Computed values

* rhombohedral barium cuprate in R-3m: DFT-r2SCAN bulk over shear modulus 4.64, longitudinal sound speed 3.90 km/s, transverse sound speed 1.60 km/s, mean sound speed 1.81 km/s, Debye temperature 192 K, minimum lattice thermal conductivity 0.50 W/(m K)
* orthorhombic Y2CoRhAl in Imm2: DFT-r2SCAN (remark: metallic, and in good metals electrons carry most of the heat) bulk over shear modulus 3.00, longitudinal sound speed 4.64 km/s, transverse sound speed 2.23 km/s, mean sound speed 2.50 km/s, Debye temperature 277 K, minimum lattice thermal conductivity 0.70 W/(m K)
* monoclinic Zr4Co2In4Sn in P2/m: DFT-r2SCAN (remark: metallic, and in good metals electrons carry most of the heat) bulk over shear modulus 1.62, longitudinal sound speed 4.83 km/s, transverse sound speed 2.81 km/s, mean sound speed 3.12 km/s, Debye temperature 340 K, minimum lattice thermal conductivity 0.78 W/(m K)
* monoclinic zirconium trisulfide in P21/m: r²SCAN+rVV10 bulk over shear modulus 1.64, longitudinal sound speed 4.57 km/s, transverse sound speed 2.65 km/s, mean sound speed 2.94 km/s, Debye temperature 317 K, minimum lattice thermal conductivity 0.72 W/(m K)
* monoclinic Y4CTe2Se in P2/m: DFT-r2SCAN (remark: metallic, and in good metals electrons carry most of the heat) bulk over shear modulus 1.53, longitudinal sound speed 4.95 km/s, transverse sound speed 2.93 km/s, mean sound speed 3.24 km/s, Debye temperature 332 K, minimum lattice thermal conductivity 0.71 W/(m K)
* triclinic C7H6Cl2O3S in P-1: r²SCAN+rVV10 bulk over shear modulus 3.45, longitudinal sound speed 3.36 km/s, transverse sound speed 1.53 km/s, mean sound speed 1.73 km/s, Debye temperature 225 K, minimum lattice thermal conductivity 0.69 W/(m K)
* ScNbSnC in P63mc: DFT-r2SCAN (remark: metallic, and in good metals electrons carry most of the heat) bulk over shear modulus 1.57, longitudinal sound speed 6.09 km/s, transverse sound speed 3.58 km/s, mean sound speed 3.96 km/s, Debye temperature 462 K, minimum lattice thermal conductivity 1.1 W/(m K)
* monoclinic Sr3ZnBi in C2/m: r²SCAN+rVV10 (remark: metallic, and in good metals electrons carry most of the heat) bulk over shear modulus 2.07, longitudinal sound speed 2.90 km/s, transverse sound speed 1.57 km/s, mean sound speed 1.76 km/s, Debye temperature 156 K, minimum lattice thermal conductivity 0.30 W/(m K)
* hexagonal Ca2Au2AsP in P-6m2: DFT-r2SCAN (remark: metallic, and in good metals electrons carry most of the heat) bulk over shear modulus 2.09, longitudinal sound speed 4.01 km/s, transverse sound speed 2.17 km/s, mean sound speed 2.42 km/s, Debye temperature 259 K, minimum lattice thermal conductivity 0.60 W/(m K)
* Ti2NbC3 in Pnma: DFT-r2SCAN (remark: metallic, and in good metals electrons carry most of the heat) bulk over shear modulus 1.34, longitudinal sound speed 9.76 km/s, transverse sound speed 5.97 km/s, mean sound speed 6.59 km/s, Debye temperature 895 K, minimum lattice thermal conductivity 2.5 W/(m K)
* monoclinic La2Y2Co in C2/m: DFT-r2SCAN (remark: metallic, and in good metals electrons carry most of the heat) bulk over shear modulus 2.71, longitudinal sound speed 2.94 km/s, transverse sound speed 1.46 km/s, mean sound speed 1.64 km/s, Debye temperature 156 K, minimum lattice thermal conductivity 0.33 W/(m K)
* tetragonal Hf2FeNi9 in P4/mmm: DFT-r2SCAN (remark: metallic, and in good metals electrons carry most of the heat) bulk over shear modulus 2.04, longitudinal sound speed 5.55 km/s, transverse sound speed 3.02 km/s, mean sound speed 3.37 km/s, Debye temperature 438 K, minimum lattice thermal conductivity 1.2 W/(m K)
* orthorhombic CuPSe in Pnma: DFT-r2SCAN (remark: metallic, and in good metals electrons carry most of the heat) bulk over shear modulus 2.71, longitudinal sound speed 4.83 km/s, transverse sound speed 2.40 km/s, mean sound speed 2.69 km/s, Debye temperature 299 K, minimum lattice thermal conductivity 0.74 W/(m K)
* rhombohedral HfZr2Al4C6 in R-3m: DFT-r2SCAN (remark: metallic, and in good metals electrons carry most of the heat) bulk over shear modulus 1.38, longitudinal sound speed 8.32 km/s, transverse sound speed 5.05 km/s, mean sound speed 5.58 km/s, Debye temperature 724 K, minimum lattice thermal conductivity 1.9 W/(m K)
* tetragonal Sr2Zn3InAl4 in P-4m2: DFT-r2SCAN (remark: metallic, and in good metals electrons carry most of the heat) bulk over shear modulus 1.46, longitudinal sound speed 4.92 km/s, transverse sound speed 2.94 km/s, mean sound speed 3.26 km/s, Debye temperature 348 K, minimum lattice thermal conductivity 0.78 W/(m K)
* tetragonal ScAgSb2 in P4/nmm: DFT-r2SCAN (remark: metallic, and in good metals electrons carry most of the heat) bulk over shear modulus 2.72, longitudinal sound speed 3.85 km/s, transverse sound speed 1.91 km/s, mean sound speed 2.15 km/s, Debye temperature 225 K, minimum lattice thermal conductivity 0.53 W/(m K)
* KInS2 in R-3m: DFT-r2SCAN bulk over shear modulus 1.88, longitudinal sound speed 4.77 km/s, transverse sound speed 2.66 km/s, mean sound speed 2.96 km/s, Debye temperature 306 K, minimum lattice thermal conductivity 0.68 W/(m K)
* monoclinic lutetium thiophosphate in P21/c: r²SCAN+rVV10 bulk over shear modulus 1.80, longitudinal sound speed 3.31 km/s, transverse sound speed 1.87 km/s, mean sound speed 2.08 km/s, Debye temperature 218 K, minimum lattice thermal conductivity 0.49 W/(m K)
* tetragonal W8Mn in I4/mmm: DFT-r2SCAN (remark: metallic, and in good metals electrons carry most of the heat) bulk over shear modulus 2.15, longitudinal sound speed 5.04 km/s, transverse sound speed 2.70 km/s, mean sound speed 3.02 km/s, Debye temperature 359 K, minimum lattice thermal conductivity 0.93 W/(m K)
* monoclinic gallium sesquisulfide in Cm: r²SCAN+rVV10 bulk over shear modulus 1.56, longitudinal sound speed 4.02 km/s, transverse sound speed 2.36 km/s, mean sound speed 2.62 km/s, Debye temperature 272 K, minimum lattice thermal conductivity 0.59 W/(m K)
* trigonal Zr10BSb6 in P-31m: DFT-r2SCAN (remark: metallic, and in good metals electrons carry most of the heat) bulk over shear modulus 1.94, longitudinal sound speed 5.19 km/s, transverse sound speed 2.87 km/s, mean sound speed 3.20 km/s, Debye temperature 344 K, minimum lattice thermal conductivity 0.79 W/(m K)
* monoclinic CaAg2SnF8 in P2/m: DFT-r2SCAN bulk over shear modulus 2.21, longitudinal sound speed 3.34 km/s, transverse sound speed 1.77 km/s, mean sound speed 1.98 km/s, Debye temperature 242 K, minimum lattice thermal conductivity 0.65 W/(m K)
* Sc3Pt4Al in P4/mmm: DFT-r2SCAN (remark: metallic, and in good metals electrons carry most of the heat) bulk over shear modulus 3.38, longitudinal sound speed 4.39 km/s, transverse sound speed 2.02 km/s, mean sound speed 2.28 km/s, Debye temperature 265 K, minimum lattice thermal conductivity 0.71 W/(m K)
* orthorhombic K2NaAlSb2 in Ibam: r²SCAN+rVV10 bulk over shear modulus 1.72, longitudinal sound speed 3.50 km/s, transverse sound speed 2.01 km/s, mean sound speed 2.23 km/s, Debye temperature 209 K, minimum lattice thermal conductivity 0.42 W/(m K)
* α-vanadia in Pmmn: r²SCAN+rVV10 bulk over shear modulus 1.99, longitudinal sound speed 6.15 km/s, transverse sound speed 3.37 km/s, mean sound speed 3.76 km/s, Debye temperature 485 K, minimum lattice thermal conductivity 1.3 W/(m K)
* orthorhombic Y6MgRu2 in Immm: DFT-r2SCAN (remark: metallic, and in good metals electrons carry most of the heat) bulk over shear modulus 2.16, longitudinal sound speed 4.22 km/s, transverse sound speed 2.26 km/s, mean sound speed 2.53 km/s, Debye temperature 252 K, minimum lattice thermal conductivity 0.55 W/(m K)
* orthorhombic Fe2NiAl3 in Pmmm: DFT-r2SCAN (remark: metallic, and in good metals electrons carry most of the heat) bulk over shear modulus 1.72, longitudinal sound speed 6.50 km/s, transverse sound speed 3.72 km/s, mean sound speed 4.13 km/s, Debye temperature 531 K, minimum lattice thermal conductivity 1.4 W/(m K)
* Mn3Cr3W2O16 in P1: r²SCAN+U bulk over shear modulus 1.82, longitudinal sound speed 6.13 km/s, transverse sound speed 3.46 km/s, mean sound speed 3.84 km/s, Debye temperature 512 K, minimum lattice thermal conductivity 1.4 W/(m K)
* trigonal AlSnAsO6 in P-31c: DFT-r2SCAN bulk over shear modulus 1.67, longitudinal sound speed 8.30 km/s, transverse sound speed 4.79 km/s, mean sound speed 5.32 km/s, Debye temperature 739 K, minimum lattice thermal conductivity 2.2 W/(m K)
* monoclinic Sc5SiSe5 in C2/m: DFT-r2SCAN (remark: metallic, and in good metals electrons carry most of the heat) bulk over shear modulus 1.46, longitudinal sound speed 5.61 km/s, transverse sound speed 3.36 km/s, mean sound speed 3.72 km/s, Debye temperature 395 K, minimum lattice thermal conductivity 0.87 W/(m K)
* cubic Ba3Si23 in Pm-3n: DFT-r2SCAN (remark: metallic, and in good metals electrons carry most of the heat) bulk over shear modulus 1.59, longitudinal sound speed 6.91 km/s, transverse sound speed 4.04 km/s, mean sound speed 4.48 km/s, Debye temperature 485 K, minimum lattice thermal conductivity 1.1 W/(m K)
* tetragonal La2MgAg in P4/mmm: DFT-r2SCAN (remark: metallic, and in good metals electrons carry most of the heat) bulk over shear modulus 2.49, longitudinal sound speed 3.34 km/s, transverse sound speed 1.71 km/s, mean sound speed 1.92 km/s, Debye temperature 185 K, minimum lattice thermal conductivity 0.39 W/(m K)